Computed values

We ran HSE on CsRbInBiI6 (R3, rhombohedral) (remark: doubtful) and found that its energy of mixing from Cs2InBiI6 and Rb2InBiI6 in the R3 structure is 1.933 meV/atom.